Simulation summary

Calculations on Cr2S3Se (P3m1, no. 156) with LDA+U yield a lowest optical phonon at the zone centre (negative if imaginary) of 21.78 cm⁻¹.